DFT results

With r2SCAN, we obtain for cubic Y3LiS4 (Pm-3m) a net moment of 0.0 μB/atom.
Calculations on BeCN2 (I-4m2) with r²SCANh yield a net moment of 0.0 μB/atom.
Calculations on monoclinic Bi6Ba5O18 (C2/m) with r2SCAN yield a net moment of 0.0 μB/atom.
With r2SCAN, we obtain for cubic Zr3InN4 (Pm-3m) a net moment of 0.0 μB/atom.
Calculations on rhombohedral VNa3OS3 (R3m) with HSE06+D3 yield a net moment of 0.0 μB/atom.
Calculations on hexagonal Re2C (P6_3/mmc) with r²SCAN+rVV10 yield a net moment of 0.0 μB/atom.
Calculations on SrBiO2I (Pnma) with r²SCAN+rVV10 yield a net moment of 0.0 μB/atom.
With r2SCAN, we obtain for rhombohedral Zr2Sc3N4 (R-3m) a net moment of 0.0 μB/atom.
With r2SCAN, we obtain for cubic NiBaH3 (Pm-3m) a net moment of 0.0 μB/atom.
Calculations on hexagonal Mg2SiB2 (P-6m2) with r2SCAN yield a net moment of 0.0 μB/atom.
With r2SCAN, we obtain for tetragonal TiSc2CN2 (I4/mmm) a net moment of 0.0 μB/atom.
With r2SCAN, we obtain for tetragonal W2TaB (I4_1/amd) a net moment of 0.0 μB/atom.
With LDA, we obtain for BaCaN4 (C2/m) a net moment of 0.0 μB/atom.
With r2SCAN, we obtain for PdAl3O6H2 (P-3m1) (remark: the magnetic order is undecided) a net moment of 0.0 μB/atom.
Calculations on trigonal Mn4Sr3BaO12 (P-3m1) with r²SCAN+U yield a net moment of 0.0 μB/atom.
Calculations on Rb3KBa2Cu2 (P3m1) with r2SCAN yield a net moment of 0.0 μB/atom.
With PBEsol, we obtain for cubic Re2PaGe (Fm-3m) a net moment of 0.0 μB/atom.
With r2SCAN, we obtain for Li2GeS3 (Cmc21) a net moment of 0.0 μB/atom.
Calculations on monoclinic MoV2Bi2Cs2O12 (Cc) with r2SCAN yield a net moment of 0.0 μB/atom.
Calculations on hexagonal TaHfMgN3 (P6_3mc) with r2SCAN yield a net moment of 0.0 μB/atom.
With r²SCAN+D4, we obtain for rhombohedral Hf4AsN4Br2 (R-3m) a net moment of 0.0 μB/atom.
Calculations on BaMgTe2 (I-42d) with r²SCAN+rVV10 yield a net moment of 0.0 μB/atom.
Calculations on monoclinic ScAsTe3 (C2/m) with r²SCAN+rVV10 yield a net moment of 0.0 μB/atom.
With r2SCAN, we obtain for rhombohedral LaGaB2O6 (R-3) a net moment of 0.0 μB/atom.